DFT results

formula	symmetry	case	theory	EA [eV]
monoclinic SrCaYRuO6	Pc	(011) surface, terminated by half a layer of Y, with CaO beneath, from the bulk band edges	r²SCAN	1.84